Calculated properties

Formula, Space group, Functional, Result
monoclinic Cs2RbKF4, P2/m, r2SCAN, minimum potassium–fluorine bond distance d_min 2.75 Å; minimum rubidium–fluorine bond distance d_min 2.81 Å; minimum cesium–fluorine bond distance d_min 2.94 Å
tetragonal BaZn2Hf2O7, I4/mmm, r2SCAN, bulk modulus B0 167 GPa
monoclinic Bi3Te2Se2, C2/m, r2SCAN+rVV10, mean imaginary part of the interband dielectric function from 800 to 2500 nm 8.9
orthorhombic Co5Al3, Cmmm, r2SCAN, hyperbolic bandwidth 0.00 eV; mean imaginary part of the interband dielectric function from 800 to 2500 nm 26
Mn2Se3S, P-3m1, r2SCAN+rVV10, Vzz at the Se nucleus 1.54 ×10²¹ V/m²; Se quadrupolar asymmetry parameter ηQ 0.32; Vzz at the S nucleus -2.08 ×10²¹ V/m²; S quadrupolar asymmetry parameter ηQ 0.00; size of the S NMR quadrupolar coupling CQ 3.49 MHz; highest nuclear quadrupole resonance frequency of sulfur 1.74 MHz
Sc4Ag3Ga, R-3m, r2SCAN, heat of formation -0.38 eV/atom
RbF·2H2O, Pmc21, r2SCAN+rVV10, electron effective mass along the c axis 0.53 mₑ; effective mass of electrons along the crystallographic a axis 0.54 mₑ; electron effective mass along b 0.55 mₑ
triclinic V4O5F7, P1, r2SCAN+U, ⟨q_Bader⟩(V) 2.33 e; ⟨q_Bader⟩(O) -0.88 e; ⟨q_Bader⟩(F) -0.71 e